| crystal | symmetry | method | bulk modulus [GPa] |
|---|---|---|---|
| Nb2TaRbO8 | P2/c | r2SCAN meta-GGA | 74 |
| Nb3Hf5Sc2C10 | C2/m | r2SCAN meta-GGA | 247 |
| Ni4CdO5 | P4/nmm | r2SCAN+U | 177 |
| Sr8O9 | P4/mmm | r2SCAN meta-GGA | 90 |
| FeCuGa2 | Fm-3m | r2SCAN meta-GGA | 132 |
| CuScS2 | C2/m | r2SCAN meta-GGA | 77 |
| Zr16Si4C5N15 | P3m1 | r2SCAN meta-GGA | 247 |
| SnTh2O5 | P4/nmm | r2SCAN meta-GGA | 80 |
| Lu4CaNaRbO8 | P21/m | r2SCAN meta-GGA | 75 |
| W2RuN | P63/mmc | r2SCAN meta-GGA | 352 |
| V5NbTl2O16 | P21/m | r2SCAN meta-GGA | 17 |
| Al2Si4O12 | P-1 | r2SCAN+rVV10 | 56 |